Computed values

Compound	Space group	System	Theory	Density of states within about 0.4 eV of the Fermi level [states/eV per atom]
SnMoTe4	P-6m2	H_i⁰ center, 24-atom simulation cell	r2SCAN	0.344